Calculated properties

MACE-MPA-0 (machine-learned potential) gives rock-salt GaP in Fm-3m an energy relative to the zinc blende structure of 355.0 meV/atom.
r2SCAN+rVV10 predicts that cadmium monosulfide in No. 187 (remark: doubtful: it includes the strain energy of another functional's geometry) has an energy relative to the zinc blende structure of 266.4 meV/atom.